| crystal | space group | system | theory | remark | result |
|---|---|---|---|---|---|
| Hf12ZrN7 | R-3 | interstitial N | DFT (r2SCAN) | - | interstitial nitrogen binding energy 4.14 eV; excess volume of the cell with one added N atom over the pristine cell -0.4 Å³; ΔM_tot of the cell on adding one N atom 0.00 μB |
| MnAg20Au15 | Pmm2 | - | DFT (r2SCAN) | the magnetic order is undecided | largest local moment 4.35 μB; magnetization 0.00 T; Fermi-level spin polarization magnitude 0.00 %; magnetic energy difference ΔE = E_other − EFM (lowest-energy other order) -3 meV per magnetic atom |